Simulation summary

Zr6PdSn2 intermetallic (P31m, #157) / HISS / density of states N(E) averaged over approximately EF ± 0.4 eV: 0.619 states/eV per atom
lanthanum yttrium antimonide (La5Y3Sb8) (R-3m, #166), neutral V(La) center (site 3 of 3), 32-site supercell, all Δμ = 0 relative to the elemental phases / GGA-PBEsol / formation energy E_f: 5.58 eV